First-principles data

Q: What does hybrid DFT (HSE06) give for oxygen vacancy (V_O) close to the interface between amorphous Al2O3 and amorphous In3GaZn2O8 (5.2 Å into the amorphous Al2O3 from interface 1, at a site bonded to 4 Al) (remark: one site in one model; this method missed its lab check)?
A: The isotropic 27Al hyperfine splitting constant of the atom bearing the most spin density, in the +1 charge state is 429.5 MHz.